Simulation summary

crystal; space group; case; theory; result
tetragonal TiCu2Al; P4/mmm, No. 123; -; RPBE; heat of formation -0.18 eV per atom
HfTaGe2; P4/mmm; -; r²SCAN; bulk modulus K 143 GPa
cubic ordered Ta0.25Nb0.75; Fm-3m, No. 225; (001) in-plane biaxial strain of +2%; PBEsol; cell volume per atom 17.8 Å³/atom
monoclinic ordered Mg0.375Zn0.625S; Pm, No. 6; (100) in-plane biaxial strain of -2%; r²SCAN; "distance from Zn to its farthest first-shell neighbor 2.375 Å; out-of-plane strain normal to (100) 1.841 %"